DFT results

r²SCAN predicts that O substituting for N at the Σ3 (112)[1-10] symmetric tilt grain boundary in rock-salt TiN (solute at the N site with the most free volume, 1 atom per 0.88 nm²) (remark: not checked against measurements) has a segregation energy from a substitutional site in bulk TiN (negative if bound) of -0.50 eV.